Calculated properties

According to DFT (r2SCAN), Zr substituting for Sc in Sc2CuAl (P4/mmm) (6.25% Zr) (remark: doubtful: the result may have an error that comes from the set-up or the analysis) has an average distance from the impurity site to the 13 nearest atoms of 3.026 Å.